DFT results

Formula & Space group & Method & Result \\
\hline
LaCu$_3$Al$_2$ & No. 63 & r²SCAN & interband ε2 (3 eV) 12; interband ε2 (5 eV) 7.4 \\
ScPt$_6$Cu & No. 123 & r²SCAN & interband ε2 (0.5 eV) 66; interband ε2 (0.75 eV) 59; interband ε2 (1 eV) 54; interband ε2 (1.25 eV) 33; interband ε2 (1.5 eV) 26; interband ε2 (2 eV) 22 \\
CaLaIn$_6$ & No. 123 & r²SCAN & interband ε2 (3 eV) 6.8; interband ε2 (5 eV) 5.5 \\
YSc5Ag4 & P4/mmm & r²SCAN & interband ε2 (3 eV) 8.2; interband ε2 (5 eV) 5.6 \\
Mg3Ag3Zn2Ga & P-62m & r²SCAN & interband ε2 (3 eV) 9.7; interband ε2 (5 eV) 2.6 \\
ZrNi$_2$Ga$_3$ & No. 191 & r²SCAN & interband ε2 (0.5 eV) 31; interband ε2 (0.75 eV) 19; interband ε2 (1 eV) 17; interband ε2 (1.25 eV) 16; interband ε2 (1.5 eV) 17; interband ε2 (2 eV) 19 \\
Ca$_3$AuSn$_3$Bi$_2$ & No. 189 & r2SCAN+rVV10 & interband ε2 (0.5 eV) 54; interband ε2 (0.75 eV) 38; interband ε2 (1 eV) 35; interband ε2 (1.25 eV) 20; interband ε2 (1.5 eV) 14; interband ε2 (2 eV) 15 \\
La2Ni4Al5 & Fmmm & r²SCAN & interband ε2 (0.5 eV) 77; interband ε2 (0.75 eV) 39; interband ε2 (1 eV) 24; interband ε2 (1.25 eV) 21; interband ε2 (1.5 eV) 19; interband ε2 (2 eV) 20 \\
Nb$_3$C$_2$S & No. 194 & r²SCAN & interband ε2 (3 eV) 9.4; interband ε2 (5 eV) 9.3 \\
ZrNi3P2 & C2/m & r²SCAN & interband ε2 (3 eV) 13; interband ε2 (5 eV) 8.8 \\
Ti$_2$IrAl & No. 216 & r²SCAN & interband ε2 (0.5 eV) 27; interband ε2 (0.75 eV) 6.4; interband ε2 (1 eV) 1.1; interband ε2 (1.25 eV) 4.1; interband ε2 (1.5 eV) 14; interband ε2 (2 eV) 33 \\
TaNb$_2$Mo$_2$ & No. 63 & r²SCAN & interband ε2 (0.5 eV) 81; interband ε2 (0.75 eV) 40; interband ε2 (1 eV) 24; interband ε2 (1.25 eV) 22; interband ε2 (1.5 eV) 26; interband ε2 (2 eV) 23 \\